Iron substituting for chromium in V3Cr in P4/mmm (1/8 substitution) was studied in vdW-DF-cx, where its density of electronic states g(E) within roughly 0.4 eV on either side of the Fermi level equals 1.317 states/eV per atom.
Within HSE06, a neutral H interstitial in MoZnInF6 in P312 (27-atom cell) (remark: doubtful) is found to have a theoretical largest gap near EF of 2.916 eV.
A neutral Mo-on-Nb antisite in Nb3Mo3PtAl in R3 (32-atom cell, from the pure elements) was studied in r²SCAN+SOC (remark: doubtful: it includes the strain energy of another functional's geometry), where its E_form equals 0.3 eV.
Hg substituting for Al (next to 6 Al and 6 Co) in Co3CuAl3 in R3m (16.7% Hg) was studied in r²SCAN (remark: doubtful), where its spin polarisation of the electronic states near the Fermi level equals -38.60 %.
SrCe2Au6Ge6 in Fmmm was studied in PBEsol, where its Sr–neighbour distance averaged over the 16 closest atoms equals 3.394 Å.
Ga6NSbP2As2 in Pm was studied in PBEsol, where its mean atomic volume equals 21 Å3/atom.
Within HSE06, Ca4PBr5 in C2/m is found to have a theoretical smallest direct gap of 3.022 eV and a mh* (harmonic average over directions) of 0.870 m_0.
A neutral Co vacancy (site 1 of 3) in NbMoCo4 in R-3m (36-atom cell) was studied in PBEsol, where its density of electronic states g(E) within roughly 0.4 eV on either side of the Fermi level equals 1.460 states/eV per atom, its spin polarisation of the electronic states near the Fermi level equals -3.46 % and its largest atomic spin magnetic moment equals 0.632 Bohr magnetons.